Computed values

| compound | symmetry | case | theory | remark | result |
|---|---|---|---|---|---|
| Cu2HgSnSe2Te2 | Fmm2 | - | DFT (PBEsol) | - | bulk modulus 56 GPa |
| FeIr2Rh2 | Cm | - | DFT (PBEsol) | not the ground state | average volume per atom 13 Å3/atom |
| Sr4YSc7O16 | Pm | - | r²SCAN+D3(BJ)-ATM | doubtful: it includes the strain energy of another functional's geometry | formation enthalpy -3.7 eV atom⁻¹ |
| Ir2RhPt | I-4m2 | - | SevenNet-0 (machine-learned potential) | - | min. optical phonon freq. at Γ (imag. as negative) 66.20 cm⁻¹ |
| Ba4N2FI | R-3m | - | DFT (PBEsol) | - | c13 30.63 GPa; c33 74.15 GPa; c44 20.84 GPa; Poisson's ratio (Hill) 0.301; longitudinal sound velocity v_l (polycrystalline) 3.593 km s⁻¹; polycrystalline transverse sound velocity 1.918 km s⁻¹ |
| BeZn2STe2 | P63mc | (11-20) biaxial strain, ε = +1.5% | PET-OMAD-S (machine-learned potential) | without LO-TO splitting | highest optical phonon frequency at Γ 552 cm⁻¹ |
| AlBN2 | Pmn21 | at 12 GPa | HSE06 hybrid DFT | - | calculated smallest valence-to-conduction band gap at the same k-point 6.168 eV |
| AlCl2I | C2/m | at the lattice parameters of GaCl2I | MACE-MPA-0+D3(BJ) (machine-learned potential) | - | min. optical phonon freq. at Γ (imag. as negative) 40.53 cm⁻¹ |
| MgY2B6 | P6/mmm | - | r²SCAN+SOC | - | calculated electronic band gap 0.0 eV |
| Ba3GaO4F | I4/mcm | - | r2SCAN meta-GGA | - | average volume per atom 17 Å3/atom |
| Zn2SnSiN4 | I-4 | - | TM | doubtful: it includes the strain energy of another functional's geometry | formation enthalpy -0.4 eV atom⁻¹ |
| HfPd2Zn | P63/mmc | - | DFT (PBEsol) | - | intrinsic resistivity at 300 K 18 μΩ·cm |